- Al₂C₃N₆ in No. 167: r2SCAN magnetization M 0.00 μB per atom
- VLiN₂ in No. 160: r2SCAN magnetization M 0.04 μB per atom
- Tl2Ti4O9 in C2/m: r2SCAN magnetization M 0.00 μB per atom
- NiYCaSi₂ in No. 63: r2SCAN magnetization M 0.00 μB per atom
- Ba2CuO2I2 in P21/m: r2SCAN+rVV10 magnetization M 0.00 μB per atom
- Fe₇MnC in No. 119: r2SCAN magnetization M 2.29 μB per atom
- Cu2MnSnSe4 in I-4: r2SCAN magnetization M 0.00 μB per atom
- GaTe in No. 160: r2SCAN+D3 magnetization M 0.00 μB per atom
- β-NiZrH in No. 63: r2SCAN magnetization M 0.00 μB per atom
- CaN in No. 166: HSE06 magnetization M 0.00 μB per atom
- Fe7O9F3 in R3: r2SCAN+U magnetization M 0.26 μB per atom
- RbPaSe3 in Pnma: r2SCAN magnetization M 0.00 μB per atom
- TaSrCsO₄ in No. 63: HSE06 magnetization M 0.00 μB per atom
- CrOs₂Ge in No. 225: r2SCAN magnetization M 0.00 μB per atom
- Li₂C₉O₃ in No. 174: r2SCAN+rVV10 magnetization M 0.00 μB per atom
- TiGeSe3 in Pnma: r2SCAN+D4 magnetization M 0.00 μB per atom
- MnBeCl₄ in No. 63: r2SCAN+U+rVV10 magnetization M 0.00 μB per atom
- B2 SrO: PBE magnetization M 0.00 μB per atom
- CsScSn2S6 in C2/m: PBE magnetization M 0.00 μB per atom
- CeVO4 in I41/amd: r2SCAN+U (remark: the magnetic order is undecided) magnetization M 0.17 μB per atom
- FrSb3F10 in C2/m: r2SCAN magnetization M 0.00 μB per atom
- Ra3AsI3 in I4132: r2SCAN+rVV10 magnetization M 0.00 μB per atom
- GaIn₃Br₄ in No. 63: r2SCAN+rVV10 magnetization M 0.00 μB per atom
- CeLi₂N₂ in No. 164: PBE magnetization M 0.00 μB per atom